PET-OMat-S (machine-learned potential) gives a (110)-oriented TiVMnFe surface in P4mm (8.1 Å thick film) a specific surface energy of 2.6 J m⁻².

DFT-PBE predicts that germanium diselenide (GeSe2) in I-42d has a mean atomic volume of 29 Å3/atom.

DFT-PBE predicts that a neutral Mo vacancy defect (Vac_Mo) in SiMoN2 in P3m1 (36-site supercell) has an average DOS within approximately ±0.4 eV of the Fermi level of 0.232 states/eV per atom.

PBEsol+D3(BJ) predicts that a (10-10)-oriented InGaAlAs3 surface in P6_3mc (10.6 Å thick film) has an electron affinity (EA) of 4.1 eV.